Computed values

monoclinic ZrO2 (P21/c, #14), La incorporated on the Zr sublattice adjacent to N incorporated on the O sublattice, +3 charge state, spin-1/2, at the O site with 3 Zr neighbors at an average distance of 2.09 Å, near-C1 symmetry | HSE | total spin population on the La atoms 0.00 electrons | total spin population on the N atoms 0.66 electrons | total spin population on the O atoms 0.32 electrons | total spin population on the Zr atoms 0.02 electrons
hexagonal La2O3 (P-3m1), Zn on La's site, charge +1, spin 1, about Cs symmetry | PBEsol on HSE06 geometries (remark: a lower, rearranged state exists) | total spin population on the La atoms -0.02 electrons | total spin population on the O atoms 2.02 electrons | total spin population on the Zn atoms 0.00 electrons